At the mBEEF level, AuNi2Ti (space group P4/mmm, No. 123) shows an electronic DOS in a window of about ±0.2 eV centered on the Fermi energy of 1.237 states/eV per atom and a mean Fermi speed of 1.866 10⁵ m/s.
According to HISS, Ba2InLi6 (space group P-3m1, No. 164) (remark: doubtful: the k-mesh, or the interpolation on it, may be too coarse) has an electronic DOS in a window of about ±0.2 eV centered on the Fermi energy of 0.451 states/eV per atom.
According to BEEF-vdW, 1T'-TaTe2 (space group C2/m, No. 12) (under 4.5 GPa) has an electronic DOS in a window of about ±0.2 eV centered on the Fermi energy of 0.358 states/eV per atom.
According to mBEEF, HfMoNiGa5 (space group Pmm2) has an electronic DOS in a window of about ±0.2 eV centered on the Fermi energy of 0.502 states/eV per atom.
According to optPBE-vdW, CoFePt5 (space group R3m, No. 160) has an electronic DOS in a window of about ±0.2 eV centered on the Fermi energy of 1.027 states/eV per atom, a spin polarisation of the electronic states near the Fermi level of -20.72 % and a highest spin moment of any atom of 2.888 μB.
According to GAM, MoTaW5 (space group Fmm2, No. 42) ((001) plane strained biaxially by -3%) has an electronic DOS in a window of about ±0.2 eV centered on the Fermi energy of 0.390 states/eV per atom.
At the r2SCAN level, PSnTi2 (space group P6_3/mmc, No. 194) shows an electronic DOS in a window of about ±0.2 eV centered on the Fermi energy of 0.811 states/eV per atom.
According to PBEsol, Cl6LiTiTl2 (space group P-3m1, No. 164) (cell parameters taken from K2LiTiCl6) has an electronic DOS in a window of about ±0.2 eV centered on the Fermi energy of 0.601 states/eV per atom, a spin polarisation of the electronic states near the Fermi level of 100 % and a highest spin moment of any atom of 0.808 μB.
At the revTPSS level, Mg3NbAu4 (space group P4/mmm) (+2% biaxial strain in the (001) plane, other dimensions held) shows an electronic DOS in a window of about ±0.2 eV centered on the Fermi energy of 0.437 states/eV per atom.
At the LDA (VWN) level, IrMgSc2 (space group P4/mmm, No. 123) shows an electronic DOS in a window of about ±0.2 eV centered on the Fermi energy of 0.653 states/eV per atom and a mean Fermi speed of 3.737 10⁵ m/s.
According to mBEEF, Al4Ni3Ru (space group P4/mmm, No. 123) has an electronic DOS in a window of about ±0.2 eV centered on the Fermi energy of 0.332 states/eV per atom.
At the PBEsol level, BaFeO6Sc2 (space group R-3, No. 148) (strained +2.25% in shear between [0001] and [1-100]) shows an electronic DOS in a window of about ±0.2 eV centered on the Fermi energy of 0.546 states/eV per atom, a spin polarisation of the electronic states near the Fermi level of -100 %, a highest spin moment of any atom of 1.595 μB, an E_strain of 0.786 meV per atom and a τ_shear of 0.871 GPa.
At the WC level, CuMgSe2 (space group P-6m2, No. 187) shows an electronic DOS in a window of about ±0.2 eV centered on the Fermi energy of 0.436 states/eV per atom and a mean Fermi speed of 3.828 10⁵ m/s.
According to OFR2, Cu2PbZr (space group P6_3/mmc, No. 194) (cell parameters taken from ZrCu2Sn) has an electronic DOS in a window of about ±0.2 eV centered on the Fermi energy of 0.245 states/eV per atom.
At the vdW-DF2 level, Sr2Pd2GeSi (space group P4mm) shows an electronic DOS in a window of about ±0.2 eV centered on the Fermi energy of 0.729 states/eV per atom.
At the WC level, anti-CdCl2-type CY2 shows an electronic DOS in a window of about ±0.2 eV centered on the Fermi energy of 0.938 states/eV per atom and a mean Fermi speed of 2.155 10⁵ m/s.